Compound  Space group  Method  Formation energy per atom [eV atom⁻¹]
AlGa2N2P  Cm  r²SCAN  -0.67
Al2Cu3O6Sc  C2/m  r²SCAN  -2.40